DFT results

Zr5NbC6 (space group C2/m), (010) surface, 14.7 Å film; r2SCAN+SOC (remark: doubtful: it includes the strain energy of another functional's geometry); E_surf 3.33 J/m²
hexagonal KZnP (space group #194), (11-20) face, film thickness 10.1 Å; r2SCAN+rVV10; E_surf 0.71 J/m²
rhombohedral Mg2Rh3Ge2 (space group #166), (10-11) face, film thickness 10.9 Å; GGA-PBEsol; E_surf 1.73 J/m²
rhombohedral Pd2NiSn4 (space group #166), (11-20) face, film thickness 10.5 Å; LDA (remark: doubtful: it includes the strain energy of another functional's geometry); E_surf 1.18 J/m²